Computed values

NiSb2Sn(11-20) surface in R3m, #160, 8.3 Å thick film by GGA-PBE (remark: doubtful: it includes the strain energy of another functional's geometry) -> surface energy 0.12 J/m²
CoP2 in P21/c, (001) surface, 10.2 Å film by PET-OMat-S (machine-learned potential) -> surface energy 1.01 J/m²
CLi(010) surface in Immm, #71, 4.8 Å thick film by PET-MAD-S 1.6 (machine-learned potential) -> surface energy 0.88 J/m²
rock-salt NbC in Fm-3m, (001) surface, 6.7 Å film by PET-OMAD-S (machine-learned potential) -> surface energy 1.50 J/m² [expt.: NbC (Fm-3m): mean surface energy = 2.35 J/m²]